Calculated properties

With HSE06, we obtain for orthorhombic RhPt2B(1 0 0) surface in Pmmn, orthorhombic (t_film = 4.2 Å) a computed bandgap energy of 0.00 eV. With PBEsol, we obtain for trigonal Mo2C(10-10) surface in P-31m, trigonal (t_film = 13.5 Å) a surface energy σ of 3.42 J/m². Calculations on hexagonal Y3PtAl3Ge2 in P-62m, hexagonal with MACE-MPA-0 (machine-learned potential) yield a bulk modulus B of 84 GPa. Calculations on neutral antisite selenium on the mercury sublattice (site 3 of 3) in orthorhombic CdHg6SeTe6 in Imm2, orthorhombic (28-atom supercell) with HSEsol yield a computed widest gap in the density of states around EF of 0.442 eV and a computed E_LUMO − E_HOMO of 0.442 eV. Calculations on N substituting for S (site 2 of 7) in Hf2Nb2S7Te in Cm (1 in 14) with r2SCAN+D3(BJ)-ATM+SOC (remark: doubtful: it includes the strain energy of another functional's geometry) yield a substitution energy E_sub of 0.65 eV. With LDA, we obtain for monoclinic ScCuSSe(1 1 0) surface in C2/m, monoclinic (t_film = 10.7 Å) (remark: doubtful: it includes the strain energy of another functional's geometry) a surface energy σ of 0.80 J/m². With rVV10, we obtain for a neutral oxygen vacancy in monoclinic WTlOBr4 in C2/m, monoclinic (28-atom supercell) an electronic DOS in a window of about ±0.4 eV centered on the Fermi energy of 0.635 states/eV per atom. Calculations on an indium-for-zinc substitution (next to 2 Cu and 10 Zn) in tetragonal CuZn8 in I4/mmm, tetragonal (1 of 24 replaced) with MS-PBEl (remark: doubtful: it includes the strain energy of another functional's geometry) yield a substitution energy E_sub of 0.66 eV. Calculations on a sheet of trigonal Na2H6PtO6 in P-3, trigonal (1 ML) with r2SCAN+rVV10 yield a valence band maximum below the vacuum level of 5.10 eV. Calculations on a neutral Se interstitial in Cd5SSe4 in I-4 (30-atom cell, from the pure elements) with LDA (remark: doubtful: it includes the strain energy of another functional's geometry) yield a formation energy of 1.34 eV. With PBEsol, we obtain for a neutral lanthanum vacancy (site 2 of 2) in tetragonal La3Y12Sc in P4/mmm, tetragonal (32-atom supercell) an electronic DOS in a window of about ±0.4 eV centered on the Fermi energy of 1.587 states/eV per atom. With PET-OMAD-S (machine-learned potential), we obtain for orthorhombic BaMgAl2Si(1 0 0) surface in Imm2, orthorhombic (t_film = 9.0 Å) a surface energy σ of 0.70 J/m². With BEEF-vdW, we obtain for tetragonal Zr2CrZn(1 1 0) surface in P4/mmm, tetragonal (t_film = 6.9 Å) an electronic DOS in a window of about ±0.2 eV centered on the Fermi energy of 1.153 states/eV per atom, a spin polarization near the Fermi level of -24.26 % and a maximum site-projected spin moment of 2.732 μ_B. With AM05, we obtain for tetragonal NiCu2Al(1 0 0) surface in I4/mmm, tetragonal (t_film = 3.5 Å) (remark: doubtful: it includes the strain energy of another functional's geometry) a surface energy σ of 2.34 J/m². With r2SCAN+D4, we obtain for rhombohedral CdAlSbSe(11-20) surface in R3m, rhombohedral (t_film = 10.8 Å) an EA of 3.81 eV. With PBEsol, we obtain for orthorhombic Hf2NiC in Cmcm, orthorhombic an electronic DOS in a window of about ±0.2 eV centered on the Fermi energy of 0.430 states/eV per atom, an isotropic shear modulus μ (Hill approximation) of 92.30 GPa, a polycrystalline Young's modulus (Hill) of 238.9 GPa, a ν_VRH of 0.294, a longitudinal sound velocity vl (polycrystalline) of 5.016 km s⁻¹ and an isotropic aggregate VS of 2.710 km s⁻¹. Calculations on FrRb4H5 in Immm with PBEsol yield an enthalpy of formation of -0.17 eV per atom. With PBEsol, we obtain for tetragonal Cs2CdGeS4 in I-4, tetragonal an enthalpy of formation of -0.88 eV per atom. With PBEsol, we obtain for a silver-for-gold substitution (14-fold site) in monoclinic BaAu8Cu4 in C2/m, monoclinic (1 of 16 replaced) a cell length a of 10.54 Å, a b of 9.112 Å, a lattice parameter c of 5.274 Å, a mean dopant–neighbour distance over the 14 closest atoms of 2.979 Å and a per-atom volume change ΔV/V0 of -0.026 %. With r2SCAN, we obtain for wurtzite CdSe(10-10) surface in P63mc, hexagonal (t_film = 14.9 Å) a mean distance to the closest neighbouring atom of 2.619 Å, a separation of the film's two opposite outermost atomic planes of 13.03 Å and a minimum atomic pair distance r_min of 2.536 Å. Calculations on tetragonal YIr2GaSi in P4/nmm, tetragonal with PET-OMat-S (machine-learned potential) yield a cell volume per atom of 17.4 Å^3/atom. With PBEsol, we obtain for a molybdenum-for-tantalum substitution (site 2 of 2) in orthorhombic TaIr in Pmma, orthorhombic (1 of 12 replaced) a substitution energy E_sub of 0.40 eV. With HSE06, we obtain for rhombohedral Hf3C2 in R-3m, rhombohedral a computed bandgap energy of 0.00 eV. Calculations on rhombohedral CoPdGe2Si2(11-20) surface in R3m, rhombohedral (t_film = 5.9 Å) with r2SCAN+rVV10 yield an electronic DOS in a window of about ±0.2 eV centered on the Fermi energy of 0.501 states/eV per atom.